Calculated properties

Compound, Space group, System, Theory, Remark, Result
Nb7TaN5, Amm2, "neutral Nb-site vacancy (VNb) (site 3 of 4), 26-atom host supercell", optPBE-vdW, -, density of states within about 0.4 eV of the Fermi level 0.514 states/eV per atom
Pd3Pt3GeSi2, P3, "neutral Pt-site vacancy (VPt), 27-atom host supercell", r2SCAN+SOC, -, density of states within about 0.4 eV of the Fermi level 0.234 states/eV per atom
(1 0 0) orthorhombic perovskite OsNaO3 surface, -, 8.0 Å thick, r2SCAN meta-GGA, -, density of states within about 0.4 eV of the Fermi level 0.575 states/eV per atom
AlMgCa, C2/m, "neutral Al-site vacancy (VAl), 36-atom host supercell", OFR2, -, density of states within about 0.4 eV of the Fermi level 0.560 states/eV per atom
TaW3Se6Te2, P-6m2, "neutral Te vacancy, 36-atom cell", DFT-LDA, -, density of states within about 0.4 eV of the Fermi level 0.230 states/eV per atom
TiO, P-62m, -, vdW-DF2, -, density of states within about 0.4 eV of the Fermi level 0.230 states/eV per atom
Sn2Ag2Mg2Sr, R-3m, "neutral Sn self-interstitial (Sn_i), 28-atom host supercell", optB88-vdW, -, density of states within about 0.4 eV of the Fermi level 0.267 states/eV per atom
CaMg2Rh, Cmcm, -, optB88-vdW, -, density of states within about 0.4 eV of the Fermi level 0.471 states/eV per atom
Pd3Cr, Fmmm, "neutral Pd-site vacancy (VPd) (site 1 of 3), 32-atom host supercell", r2SCAN meta-GGA, -, density of states within about 0.4 eV of the Fermi level 1.062 states/eV per atom; net spin moment of the cell 0.039 μB; largest spin moment on one atom 3.563 μB
Pt3S3Te2Se, Cm, -, rVV10, -, density of states within about 0.4 eV of the Fermi level 0.251 states/eV per atom; shear modulus (Hill average) 29.09 GPa; Young's modulus (Hill average) 73.11 GPa; highest zone-centre vibration of the computed cell 319.3 cm⁻¹; energy of mixing from PtSSe and PtSTe in the Cm structure -9.260 meV/atom; Poisson's ratio (Hill average) 0.257
fluorite UO2, -, "neutral O self-interstitial (O_i), 24-atom host supercell", LDA+U, doubtful, density of states within about 0.4 eV of the Fermi level 0.597 states/eV per atom; spin polarisation near the Fermi level 100 %
paramontroseite VO2, -, "substitutional Pb on the vanadium site (Pb_V), on 1 of 8 sublattice sites", TM, -, density of states within about 0.4 eV of the Fermi level 0.379 states/eV per atom; spin polarisation near the Fermi level 82.45 %; net spin moment of the cell 5 μB; largest spin moment on one atom 1.029 μB
Sc5O2, P-1, "neutral O-site vacancy (VO), 28-atom host supercell", DFT-LDA, -, density of states within about 0.4 eV of the Fermi level 1.147 states/eV per atom
InCu2SeS2, Cc, "substitutional Te on the Se site (TeSe), on 1 of 6 sublattice sites", BEEF-vdW, -, density of states within about 0.4 eV of the Fermi level 0.477 states/eV per atom
Sn3ZrSe8, P-1, "substitutional Bi on the Sn site (BiSn) (site 1 of 2), on 1 of 6 sublattice sites", rVV10, -, density of states within about 0.4 eV of the Fermi level 0.436 states/eV per atom
InCu4Pd7, P-1, -, r2SCAN meta-GGA, -, density of states within about 0.4 eV of the Fermi level 0.523 states/eV per atom